{"formula": "N on O's site in a stack of amorphous HfO2 between TaN(001) electrodes with 4.8 more O per nm²", "case": "2.1 Å from the electrode's outer plane at interface 1, at a site bonded to 2 Hf + 1 Ta, 8.0×10¹³ per cm²", "xc": "DFT-r2SCAN", "remark": "one site in one model; includes a wider rearrangement of the stack; not checked against measurements", "E_form (EF = electrode Fermi level, μ referenced to molecular N2 and O2) [eV]": 3.00}
{"formula": "amorphous HfO2 with 6.7 OH/nm²", "case": "tetrakis(ethylmethylamido)hafnium adsorbed on a full inhibitor layer of aniline (bound by aniline + OH* → C6H6N* + H2O; 4.2 per nm²), less one molecule per cell,, 1.19 nm² cell, gas at 10 Pa", "xc": "transition-state theory on HSE06-D3(BJ)//r2SCAN+rVV10", "remark": "not checked against measurements; crowded by its periodic images; one patch of a glass that a learned potential made; with estimated vibrations", "lg θeq for molecular adsorption at 250 °C, with no reactions considered": -7.5}
{"formula": "[Ti(C2O4)(OH)2(H2O)2](aq)", "case": "distorted octahedral, singlet, ligand bound by 2 carboxyl O; ligand, in any protonation state: oxalate", "xc": "B3LYP-D4/C-PCM with no outer waters", "length of the shortest bond between Ti and a carboxyl O of the ligand [Å]": 1.983, "longest Ti–O coordination bond length to a carboxyl donor atom [Å]": 2.025, "length of the Ti–O(H) bond [Å]": 1.804, "shortest titanium–water bond length [Å]": 2.121, "longest Ti–O(aqua) distance [Å]": 2.205}
{"formula": "polar orthorhombic (Pca21) Hf0.5Zr0.5O2 with Ga on 6.25% of the cation sites and compensating vacancies on 1.56% of the O sites", "case": "clamped to the polar phase's (001) plane at -2% biaxial strain, in its own lowest orientation, one quasi-random Hf15Zr15Ga2O63 cell", "xc": "DFT-PBEsol", "remark": "not checked against measurements", "shortest pseudocubic lattice parameter [Å]": 4.923, "middle pseudocubic lattice parameter [Å]": 5.131, "longest cell edge in the pseudocubic setting [Å]": 5.255}
{"formula": "gas-phase reaction InMe2(NMe2) → InMe(NMe2) + Me", "xc": "PBE0-D3(BJ)", "remark": "not checked against measurements", "BDE_298 [kJ mol⁻¹]": 259.6, "molar reaction entropy Δ_rS_m at 298 K and 1 bar [J/(mol K)]": 158}
{"formula": "amorphous InGaZnO4 with a low mass density of 5.53 g cm⁻³", "case": "O atom (bonded to 3 In; 3.86 Å from the defect) at an O vacancy (charge +2; the missing O was bonded to 3 In; nearest metals In at 2.3 Å, In at 2.4 Å, In at 3.0 Å, Ga at 3.5 Å and In at 3.6 Å)", "xc": "LAK on r2SCAN geometries", "remark": "such values missed their lab check; a learned potential made the glass; includes a lasting rearrangement of the glass", "electric quadrupole coupling constant C_Q of the O-17 nucleus [MHz]": 4.13}
{"formula": "HfZrO4", "sg": "Pc", "case": "Pt on Hf's site, net spin 1 μB at charge -1 and 0 μB at charge -2, in a metastable form at charge -1", "xc": "DD-r2SCAN", "configuration-coordinate difference ΔQ between the q = -1 and q = -2 equilibrium geometries [amu^½ Å]": 2.90, "max. atomic displacement, -1/-2 [Å]": 0.44}
{"formula": "amorphous SiO2 surface bearing 4.1 Si-CH3 groups per square nanometer", "case": "etch step (*O)2Si(CH3)2 + HF(g) + HF(g) → (*O)SiF(CH3)2 + *OH + HF(g) (HF breaking the Si-O back bond, with a second HF as the proton's relay), at the Si that starts bonded to O at 1.64, O at 1.65, C at 1.84 and C at 1.85 Å, whose 1.65 Å bond breaks, 1.45 nm² cell", "xc": "HSE06-D3(BJ)//r2SCAN+rVV10", "remark": "not checked against measurements; one patch of a glass that a learned potential made; one site of one small amorphous model", "coadsorption energy E_coads of both reactant molecules (negative = bound) [eV]": -0.84, "energy of the separated products relative to the separated reactants for the best site found [eV]": -1.21}
{"formula": "diamond cubic silicon", "case": "Ga_Si-Pt_Si associate, net spin 0 μB at charge +1 and 1 μB at charge 0", "xc": "DD-r2SCAN + one-dimensional multiphonon theory with HSE06 coupling", "remark": "from an extrapolated curve; other routes probably dominate; such values missed their lab check badly, and real capture can be far faster", "direct multiphonon electron capture cross-section at 300 K, charge state +1 [cm²]": 2.9e-24}
{"formula": "the reaction CH3OH* → CH2OH* + H* on Mo/N-terminated β-Mo2N(001)", "xc": "rev-vdW-DF2", "remark": "not checked against measurements; the program warned about an electronic state", "reaction energy at infinite separation of the adsorbed species [eV]": -0.18}
{"formula": "Ti(CH3CH(CH3)O)(CH3C(CH3)O) adsorbed on Si/Ti-terminated Ti5Si3(0001)", "xc": "r2SCAN+rVV10//rev-vdW-DF2", "remark": "the same calculation in rev-vdW-DF2 missed its lab check; run without spin, with rev-vdW-DF2's change with spin added; the program warned about an electronic state", "ΔE_form (ref. Ti(s), CH4(g), H2O(g), H2(g)) [eV]": 0.03}
{"formula": "gaseous MoHI3", "xc": "PBE0-D3(BJ)", "dipole moment [D]": 0.55, "highest occupied molecular orbital (HOMO) energy [eV]": -6.84, "theoretical frontier orbital energy gap [eV]": 3.12, "zero-point vibrational correction [kJ mol⁻¹]": 21.9, "standard-state entropy at 298 K [J/(mol K)]": 403, "harmonic frequency of the strongest IR band [cm-1]": 274}
{"formula": "amorphous SiO2 between TaN(001) electrodes with 4.0 more O per nm²", "case": "O atom (bonded to 2 Si at 1.61 to 1.63 Å with an angle of 146°; 5.3 Å into the amorphous SiO2 from the electrode's outer plane) in a stack", "xc": "PBEsol ΔSCF on r2SCAN geometries", "remark": "atoms' shifts narrowly missed their lab check; one small model of the interface; the shift's zero is unsure by a few tenths of an eV", "core-level shift (CLS) of O 1s from its mean binding energy in amorphous SiO2 between 3 and 5.5 Å from the metal [eV]": 0.18, "initial-state O 1s binding-energy shift, referenced to the average in the a-SiO2 at 3–5.5 Å from the metal [eV]": 0.13, "O 1s binding-energy shift due to final-state effects (reference: average line in amorphous SiO2, 3 to 5.5 Å from the metal) [eV]": 0.05}
{"formula": "a-SiOC (9 at.% C, H-free, Si42C10O64 supercell)", "case": "one Kr atom, at one cell's lowest site, centred 3.57 Å from the nearest atom of the undisturbed glass, closest contact Kr to O 3.57 Å", "xc": "rev-vdW-DF2 on r2SCAN+rVV10 geometries", "remark": "not checked against measurements; the glass is a bond-switching model", "ΔE_sol (free gas → dissolved state, negative if exothermic) [eV]": -0.32}
{"formula": "wurtzite aluminum nitride", "sg": "No. 186", "case": "As_Al defect, charge -3, spin 1/2, about C1 symmetry, nucleus: N with 4 Al at 1.86 to 1.94 Å, 3.17 Å from the atom with the most spin", "xc": "DFT-HSE06", "remark": "this charge is never the stable one", "principal component of A(¹⁴N) with the smallest absolute value [MHz]": 17.4, "¹⁴N principal hyperfine coupling constant (middle by magnitude) [MHz]": 17.5, "¹⁴N HFC tensor principal value of greatest magnitude [MHz]": 23.1, "core-polarization contribution to the ¹⁴N isotropic hyperfine coupling constant [MHz]": -1.46}
{"formula": "cubic trinickel silicide", "sg": "No. 221", "case": "F_i defect, under 1 bar of F2, if no compound forms", "xc": "DFT-r2SCAN", "remark": "not checked against measurements", "common logarithm of the equilibrium F-to-host atom ratio in solid solution at 100 °C": -28.0, "common logarithm of the equilibrium F-to-host atom ratio in solid solution at 400 °C": -17.4, "common logarithm of the equilibrium F-to-host atom ratio in solid solution at 800 °C": -12.5}
{"formula": "the gas-phase oxidative addition Ru(dmbd)(CO)2 + NH3 → RuH(dmbd)(NH2)(CO)2", "case": "dmbd: 2,3-dimethylbutadiene", "xc": "PW6B95-D3(BJ)//ωB97X-D3(BJ) (ωB97X-V for some structures)", "remark": "the same calculation in ωB97M-V missed its lab check on transition metals' reaction enthalpies; a species has a lower, rearranged form", "enthalpy of reaction at 298 K [kJ mol⁻¹]": 45.0}
{"formula": "cubic gallium phosphide", "sg": "No. 216", "case": "90° Shockley partial dislocation, Burgers vector 1/6⟨112⟩, line along ⟨110⟩, glide plane (111), core structure: glide set, with the single-period reconstruction, dipole array with cores 19 Å apart", "xc": "HSE06 on r2SCAN geometries", "remark": "this method missed its lab check; the cell has little or no gap, so it may not be converged", "topmost filled level over both cores, measured from the top of the bulk valence band, at a bulk gap of 2.23 eV [eV]": 0.65, "E_LUMO − E_VBM(bulk), lowest over both cores (bulk Eg = 2.23 eV) [eV]": 1.10}
{"formula": "amorphous Ta36Si54N10", "case": "melt-quenched", "xc": "DFT-PBEsol", "remark": "a learned potential made the glass", "characteristic distance from N to its nearest N neighbour [Å]": 2.76, "typical separation between each N atom and its closest Ta atom [Å]": 2.06, "typical separation between each N atom and its closest Si atom [Å]": 2.41, "characteristic distance from Ta to its nearest Ta neighbour [Å]": 2.93, "typical separation between each Ta atom and its closest Si atom [Å]": 2.56, "characteristic distance from Si to its nearest Si neighbour [Å]": 2.43}
{"formula": "amorphous MoO3 with 4.1 × 10¹⁴ OH/cm² (model of Mo native oxide)", "case": "reaction O-H* + Ru(dmpd)2 → O-Ru(dmpd)* + Hdmpd (Ru(dmpd)2 = bis(2,4-dimethylpentadienyl)ruthenium), 1.46 nm² cell", "xc": "optB88-vdW//r2SCAN+rVV10", "remark": "not checked against measurements; one patch of a glass that a learned potential made", "ΔE_rxn (separated reactants → separated products) [eV]": -0.47}
{"formula": "amorphous multicomponent oxide with In, Ga and Zn cations in a mole ratio of 3:1:2", "case": "96 O atoms, defect-free, quenched sample 4", "xc": "LAK on r2SCAN geometries", "remark": "such values missed their lab check; a learned potential made the glass", "average absolute nuclear quadrupole coupling constant C_Q of ¹⁷O across all sites [MHz]": 3.11, "mean absolute ¹⁷O C_Q of the 34 OM3 sites (M = metal) [MHz]": 4.29, "mean absolute ¹⁷O C_Q of the 61 OM4 sites (M = metal) [MHz]": 2.48}
{"formula": "Ge-doped t-Hf0.5Zr0.5O2 (P42/nmc, 6.25% Ge on cation sites)", "case": "clamped to the polar phase's (111) plane at +2% biaxial strain, in its own lowest orientation, one quasi-random Hf15Zr15Ge2O64 cell", "xc": "DFT (LDA)", "remark": "the same calculation in r2SCAN+rVV10 missed its lab check; the tetragonal cell is distorted, and is tetragonal only on average", "mean strain-clamped static permittivity, electronic plus ionic": 31.3, "static ε^S33 in the film frame, fourfold axis at ~55° to the film normal": 27.1, "smallest principal value of εr^S (static)": 20.3, "middle principal static relative permittivity at fixed strain": 31.6, "highest principal component of the static clamped-strain permittivity": 42.0}
{"formula": "an isolated pair of neutral C and Sb atoms", "case": "lowest electronic state found, relative to the separate atoms", "xc": "scalar-relativistic r2SCAN", "remark": "not checked against measurements", "energy relative to the separated atoms at R = 0.2 Å [eV]": 5874.8, "energy relative to the separated atoms at R = 0.25 Å [eV]": 3662.7, "energy relative to the separated atoms at R = 0.3 Å [eV]": 2404.9, "energy relative to the separated atoms at R = 0.35 Å [eV]": 1661.9, "energy relative to the separated atoms at R = 0.4 Å [eV]": 1199.2, "energy relative to the separated atoms at R = 0.45 Å [eV]": 886.8}
{"formula": "ionizing electron–molecule collision e + Os(OH) → OH + Os⁺ + 2e in the gas phase", "xc": "B2GP-PLYP-D3(BJ)//ωB97X-D3(BJ)", "remark": "not checked against measurements; includes a large, rough spin-orbit shift", "thermodynamic threshold energy at 0 K [eV]": 12.03}